Simulation summary

a free-standing (-111) film of 6 cation layers cut from monoclinic (P21/c) Hf0.5Zr0.5O2 (Hf and Zr in alternate planes, bare, doped with 1 Ce for Hf per 44 Å² cell, dopants in the second cation layer) was studied in one-shot HSE06 on r2SCAN+rVV10 orbitals and geometries (remark: not checked against measurements), where its solution energy per Ce, taking up fluorite CeO2 and giving off monoclinic HfO2 equals 0.756 eV per Ce.